Computed values

As1 Rh1 Ti1 [F4̄3m, no. 216] | DFT (r2SCAN) (remark: signs depend on the cell's orientation) | r41^ion: -1.10 pm/V